Formula, Symmetry, System, Functional, Remark, Result
sphalerite ZnTe, -, "P replacing Te neighboring a H interstitial defect, in its lowest form at each charge", DFT (r2SCAN), the pair may not be bound; not checked against measurements, charge-state transition level (2-/0) referenced to the VBM 1.58 eV; pressure coefficient of the (0/-2) transition level relative to the valence band maximum -28 meV/GPa; linear pressure coefficient of E_CBM − ε(0/-2) 129 meV/GPa
β-Ga2O3, C2/m, "Mg on Ga's site next to S on O's site, in its lowest form at each charge", hybrid DFT (HSE06), the pair may not be bound; not checked against measurements, charge-state transition level (-/+) referenced to the VBM 2.05 eV; pressure coefficient of the (+1/-1) transition level relative to the valence band maximum 4 meV/GPa; linear pressure coefficient of E_CBM − ε(+1/-1) 42 meV/GPa